Simulation summary

DFT (LDA) gives an isolated sheet of tin diselenide (SnSe2) (R-3m) (3L) an electron affinity of 5.75 eV. Measurements on SnSe2 (P-3m1) find an electron affinity of 5.18 eV (n-type).
DFT-PBEsol gives a neutral interstitial N atom in La2Ag2SiSn (P3m1) (pure-element reservoirs, 24-atom supercell) a defect formation energy of -1.18 eV.
DFT-PBEsol predicts that a (001) slab of BaSnBi2 (film thickness ~9 Å, plane indexed on the ordered lattice, Sb replacing the outermost Bi atoms) has a calculated band gap of 0.00 eV.
DFT-PBEsol gives Co2Pt2Cu (Imm2) a longitudinal speed of sound in a polycrystal of 4.709 km/s, a transverse speed of sound in a polycrystal of 2.190 km/s and an elastic Debye temperature of 314.9 K.